Within DFT (PBEsol), SrHgF4 (P4/mmm) (remark: doubtful: the cell is unstable against strain in DFT) is found to have an elastic constant C11 of 124.5 GPa, an elastic constant C12 of 73.94 GPa, an elastic constant C13 of 60.67 GPa, an elastic constant C33 of 138.4 GPa and an elastic constant C44 of -5.09 GPa.

Within DFT (PBEsol), RuNb (P4/nmm, No. 129) is found to have a theoretical band-gap energy of 0.00 eV.